Calculated properties

- Al₃VNb₁₂ (Pmmm): DFT-r2SCAN mean spins with what they induce (V) 0.87 μB
- PdTi₂P₂ (P6₃/mmc): DFT-r2SCAN reflectance (450 nm) 48 %, reflectance (550 nm) 47 %, reflectance (633 nm) 52 %, reflectance (650 nm) 53 %
- SnCu₅Ge (P4/mmm): DFT-r2SCAN volume 14 Å³ per atom
- NbSeI₃ (C2/c): r2SCAN+rVV10 bulk over shear modulus 2.17, longitudinal sound speed 2.31 km/s, transverse sound speed 1.23 km/s, mean sound speed 1.38 km/s, Debye temperature 127 K, minimum lattice thermal conductivity 0.25 W/(m K)
- Ag₂K₃CsAs₂ (Pm): DFT-HSE06 calculated least direct gap 1.68 eV, calculated band gap with spin-orbit coupling 1.63 eV
- Fe₂Ge (I4/mmm): DFT-r2SCAN mean Bader charge (Fe) 0.16 e, mean Bader charge (Ge) -0.32 e
- Ti4AlC2P (P-6m2): DFT-r2SCAN mean Bader basin volume (Ti) 9.4 Å³, mean Bader basin volume (Al) 23.1 Å³, mean Bader basin volume (C) 13.3 Å³, mean Bader basin volume (P) 18.9 Å³
- Al₄Ni₃Co (P4/mmm): DFT-r2SCAN (remark: metallic, and in good metals electrons carry most of the heat) bulk over shear modulus 1.87, longitudinal sound speed 7.05 km/s, transverse sound speed 3.94 km/s, mean sound speed 4.38 km/s, Debye temperature 576 K, minimum lattice thermal conductivity 1.6 W/(m K)